Formula & Symmetry & Case & Theory & Result \\
\hline
TiS & P63/mmc & +0.8% uniaxial strain along [0001] & DFT (LDA) & density of states within about 0.2 eV of the Fermi level 0.541 states/eV per atom \\
TaMnC2 & Amm2, No. 38 & cell parameters taken from MnVC2 & PW91 & density of states within about 0.2 eV of the Fermi level 0.478 states/eV per atom; mean Fermi velocity 3.929 10⁵ m/s; spin polarisation near the Fermi level -25.52 %; largest spin moment on one atom 0.529 μB \\
GaAl2 & P-3m1 & +3% uniaxial strain along [0001] & DFT-PBEsol & density of states within about 0.2 eV of the Fermi level 0.380 states/eV per atom; mean Fermi velocity 14.39 10⁵ m/s; energy relative to the unstrained cell 6.331 meV/atom; uniaxial stress, positive in tension 3.450 GPa \\
PbSi5 & P3m1 & +1.2% uniaxial strain along [0001] & DFT (LDA) & density of states within about 0.2 eV of the Fermi level 0.174 states/eV per atom \\